DFT results

According to DFT-HSE06, ordered Hf0.5Zr0.5Ag (space group No. 99) has a density of states within about 0.2 eV of the Fermi energy of 0.456 states/eV per atom and a mean carrier speed at the Fermi energy of 5.375 10⁵ m/s. At the TASK level, a (001) slab of Cu2AuPd2 (space group No. 12) (t_film = 4.3 Å) shows a density of states within about 0.2 eV of the Fermi energy of 0.448 states/eV per atom. At the r2SCAN+D3(BJ) level, ZrBe2 (space group No. 191) shows a density of states within about 0.2 eV of the Fermi energy of 0.565 states/eV per atom and a mean carrier speed at the Fermi energy of 4.633 10⁵ m/s. According to optB88-vdW, a (100) slab of Ti2PdGe2 (space group No. 127) (t_film = 9.6 Å) has a density of states within about 0.2 eV of the Fermi energy of 1.035 states/eV per atom. According to DFT-HSE06, ScNi2P2 (space group I4/mmm) has a density of states within about 0.2 eV of the Fermi energy of 0.205 states/eV per atom. According to DFT-HSE06, the (110) surface of TiRuRhAl (space group F-43m) (10.6 Å film) has a density of states within about 0.2 eV of the Fermi energy of 0.279 states/eV per atom. According to TM, a (10-10) slab of Sn3Rh2IrSc3 (space group No. 189) (t_film = 6.4 Å) has a density of states within about 0.2 eV of the Fermi energy of 0.795 states/eV per atom. According to DFT-r2SCAN, Cu2InFeSe4 (space group I-42m) has a density of states within about 0.2 eV of the Fermi energy of 0.288 states/eV per atom, a spin polarization ratio near the Fermi energy of -6.84 % and a largest atomic spin magnetic moment of 3.600 μ_B. According to DFT-PBEsol, Co2Pt (space group I4/mmm) has a density of states within about 0.2 eV of the Fermi energy of 0.890 states/eV per atom, a mean carrier speed at the Fermi energy of 3.873 10⁵ m/s, a spin polarization ratio near the Fermi energy of -54.93 % and a largest atomic spin magnetic moment of 1.769 μ_B. At the DFT-PBEsol level, CuAg (space group No. 11) shows a density of states within about 0.2 eV of the Fermi energy of 0.275 states/eV per atom. At the DFT-PBEsol level, the (100) surface of TaW4Mo4 (space group I4/mmm) (18.9 Å film) shows a density of states within about 0.2 eV of the Fermi energy of 0.762 states/eV per atom. At the HISS level, a (10-10) slab of Nb2TiC (space group No. 194) (t_film = 10.6 Å) shows a density of states within about 0.2 eV of the Fermi energy of 0.486 states/eV per atom.